Calculated properties

Crystal; System; Theory; Remark; Activation energy from the local Arrhenius slope for gaseous product desorption at 250 °C [eV]; log10 of the prefactor of desorption of the gaseous product in s⁻¹ at 250 °C; Common logarithm of k_des in s⁻¹ for the volatile product at 250 °C
amorphous Si3N4 film surface with NH2 and NH site densities of 4.3 and 4.3 nm⁻², respectively; reaction N-H* + SiCl4 → N-SiCl3* + HCl, 1.16 nm² cell, gas at 10 Pa; transition-state theory on r2SCAN+rVV10; "not checked against measurements; its edge-sharing tetrahedra may be unusually reactive; one patch of a glass that a learned potential made; the adsorbed by-product has given its proton to another atom; the slab has a lower form"; 1.17; 16.2; 5.0